Crystal  Case  Theory  Remark  Quadrupole coupling C_Q of ¹⁷O [MHz]
a-InGaZnO4 (low density, 5.24 g/cc)  O atom (bonded to 1 In and 3 Zn; 3.75 Å from the defect) at an O vacancy (charge +2; the missing O was bonded to 1 In, 1 Ga and 1 Zn; nearest metals In at 2.6 Å, Zn at 2.9 Å and Zn at 3.4 Å)  LAK on r2SCAN geometries  such values missed their lab check; a learned potential made the glass; includes a lasting rearrangement of the glass  1.95